{"compound": "ZrLuF7", "space_group": "P-421m", "method": "the learned potential PET-MAD, at its own relaxed structure and not DFT's", "volume, as a learned potential alone relaxes it [Å³ per atom]": 15.05, "formation energy, as a learned potential alone relaxes it [eV per atom]": -4.166, "energy above rivals, as a learned potential alone relaxes it [meV per atom]": 49}
{"compound": "PdScSm", "space_group": "P-62m", "method": "a learned potential, which relaxed it where DFT didn't", "volume, as a learned potential alone relaxes it [Å³ per atom]": 23.18, "formation energy, as a learned potential alone relaxes it [eV per atom]": -0.596, "energy above rivals, as a learned potential alone relaxes it [meV per atom]": 38}